DFT results

Calculations on Na2ZnCoF7 (space group Imma, orthorhombic) with HSE yield a calculated minimum direct band gap of 3.38 eV. Calculations on chalcopyrite magnesium germanium phosphide with GW (G₀W₀@r2SCAN) yield a calculated minimum direct band gap of 2.31 eV, a quasi-particle pole strength at the valence band top of 0.76, a QP renormalization factor Z_CBM of 0.79, a bandgap calculated with spin–orbit coupling (SOC) of 2.31 eV and a calculated smallest same-k valence-to-conduction gap with SOC of 2.31 eV. When MgGeP2 (sphalerite, F-43m) is measured, the band gap is 2.0 eV. With r2SCAN+U, we obtain for MgZnCoF6 (space group P-31c, trigonal) a calculated minimum direct band gap of 4.11 eV. Calculations on C8H11ClCuN2O3S (space group P-1, triclinic) with r2SCAN+rVV10 yield a calculated minimum direct band gap of 1.56 eV. With HSE, we obtain for CuZrTiSe4 (space group Imma, orthorhombic) a calculated minimum direct band gap of 0.35 eV. With HSE, we obtain for Cs3NaNp2O9 (space group P-3m1) a calculated minimum direct band gap of 2.78 eV, a bandgap calculated with spin–orbit coupling (SOC) of 2.09 eV and a calculated smallest same-k valence-to-conduction gap with SOC of 2.09 eV. Calculations on NaMg2TcN4 (space group Pmn2_1, orthorhombic) with HSE yield a calculated minimum direct band gap of 3.09 eV and a bandgap calculated with spin–orbit coupling (SOC) of 3.07 eV. Calculations on MnSnSbO6 (space group C2/c, monoclinic) with HSE yield a calculated minimum direct band gap of 2.34 eV and a bandgap calculated with spin–orbit coupling (SOC) of 2.22 eV. With HSE, we obtain for InNb3(PO4)6 (space group R3, rhombohedral) a calculated minimum direct band gap of 4.64 eV and a bandgap calculated with spin–orbit coupling (SOC) of 4.59 eV. Calculations on Pd2PtSe6 (space group C2/m) with HSE yield a calculated minimum direct band gap of 0.45 eV, a bandgap calculated with spin–orbit coupling (SOC) of 0.07 eV and a calculated smallest same-k valence-to-conduction gap with SOC of 0.40 eV. With HSE, we obtain for CuAmF6 (space group Fm-3m, cubic) a calculated minimum direct band gap of 2.42 eV. With HSE, we obtain for FrReF6 (space group R-3m, rhombohedral) a calculated minimum direct band gap of 1.89 eV. Calculations on KCrTeO6 (space group P312) with HSE yield a calculated minimum direct band gap of 2.61 eV and a bandgap calculated with spin–orbit coupling (SOC) of 2.54 eV. Calculations on Sr2HfSnO6 (space group Fm-3m, cubic) with HSE yield a calculated minimum direct band gap of 5.76 eV, a bandgap calculated with spin–orbit coupling (SOC) of 5.76 eV and a calculated smallest same-k valence-to-conduction gap with SOC of 5.76 eV. With r2SCAN+U, we obtain for K2MnW3O12 (space group R-3m, rhombohedral) a calculated minimum direct band gap of 2.08 eV and a bandgap calculated with spin–orbit coupling (SOC) of 1.95 eV. Calculations on CuMg2Co3O8 (space group R3m, rhombohedral) with HSE yield a calculated minimum direct band gap of 1.38 eV. With r²SCAN, we obtain for Ca2(BO3)(OH)·H2O (space group P1, triclinic) a calculated minimum direct band gap of 5.11 eV. With HSE, we obtain for LaAuTeS (space group R-3m, rhombohedral) a calculated minimum direct band gap of 0.29 eV, a bandgap calculated with spin–orbit coupling (SOC) of 0.06 eV and a calculated smallest same-k valence-to-conduction gap with SOC of 0.14 eV. With HSE, we obtain for Cs2AgRuCl6 (space group P-3m1, trigonal) a calculated minimum direct band gap of 2.08 eV. With HSE, we obtain for C6H6CdN4 (space group P-1, triclinic) a calculated minimum direct band gap of 5.65 eV and a bandgap calculated with spin–orbit coupling (SOC) of 5.65 eV. With HSE, we obtain for Rb2MnSbF6 (space group I4/mmm) a calculated minimum direct band gap of 2.26 eV and a bandgap calculated with spin–orbit coupling (SOC) of 2.15 eV. Calculations on La2YInO6 (space group P21/c) with HSE yield a calculated minimum direct band gap of 5.99 eV and a bandgap calculated with spin–orbit coupling (SOC) of 5.68 eV. Calculations on AgAuCr2Se4 (space group P-6m2, hexagonal) with HSE yield a calculated minimum direct band gap of 1.93 eV and a bandgap calculated with spin–orbit coupling (SOC) of 1.05 eV. Calculations on K3NpF8 (space group I4/mmm, tetragonal) with HSE yield a calculated minimum direct band gap of 3.43 eV. Calculations on kasolite (PbUSiO6·H2O) with HSE yield a calculated minimum direct band gap of 3.58 eV, a bandgap calculated with spin–orbit coupling (SOC) of 3.39 eV and a calculated smallest same-k valence-to-conduction gap with SOC of 3.39 eV. With HSE, we obtain for magnesium tetraphosphide (space group P4_12_12, tetragonal) a calculated minimum direct band gap of 2.13 eV and a bandgap calculated with spin–orbit coupling (SOC) of 2.12 eV. Calculations on MgGeI4 (space group C2/m, monoclinic) with HSE yield a calculated minimum direct band gap of 2.95 eV, a bandgap calculated with spin–orbit coupling (SOC) of 2.83 eV and a calculated smallest same-k valence-to-conduction gap with SOC of 2.83 eV. Calculations on Cs3Li2NpBr9 (space group P-3m1, trigonal) with HSE yield a calculated minimum direct band gap of 2.44 eV. Calculations on Tl3Mn2Cl2F5 (space group I4/mmm) with HSE yield a calculated minimum direct band gap of 4.09 eV and a bandgap calculated with spin–orbit coupling (SOC) of 3.80 eV. With GW (G₀W₀@r2SCAN), we obtain for Ag2CdZn3Ga2S8 (space group P1, triclinic) a calculated minimum direct band gap of 2.88 eV, a quasi-particle pole strength at the valence band top of 0.77, a QP renormalization factor Z_CBM of 0.81, a bandgap calculated with spin–orbit coupling (SOC) of 2.87 eV and a calculated smallest same-k valence-to-conduction gap with SOC of 2.87 eV. Calculations on W2TeSe3 (space group Pm) with HSE yield a calculated minimum direct band gap of 0.32 eV and a bandgap calculated with spin–orbit coupling (SOC) of 0.00 eV. Calculations on CaBiO3 (space group R3, rhombohedral) with HSE yield a calculated minimum direct band gap of 3.02 eV, a bandgap calculated with spin–orbit coupling (SOC) of 2.81 eV and a calculated smallest same-k valence-to-conduction gap with SOC of 3.01 eV.